DFT results

indium gallium zinc oxide (ZnInGaO<sub>4</sub>) (space group R3m, no. 160), Bi incorporated on the Zn sublattice; DD-RSH-CAM (remark: a further charge may be stable); highest stable charge q 3 e; lower end of the stable charge-state range 0.00 e
macedonite (lead titanate), Si incorporated on the Pb sublattice; HSE06 hybrid DFT; highest stable charge q 2 e
rutile SnO2 (space group P42/mnm), interstitial Ag; DD-RSH-CAM (remark: a lower state may be missing; a further charge may be stable; this method missed its lab check); highest stable charge q 3 e; lower end of the stable charge-state range 0.00 e
zinc-blende GeSi (space group F-43m, no. 216), Ba incorporated on the Si sublattice; DD-RSH-CAM (remark: a further charge may be stable); highest stable charge q 0.00 e